DFT results

Formula	Symmetry	Functional	Remark	Maximum zone-center phonon frequency (no LO-TO splitting) [cm-1]
cubic HfSc3N4	Pm-3m, #221	r2SCAN	without LO-TO splitting	549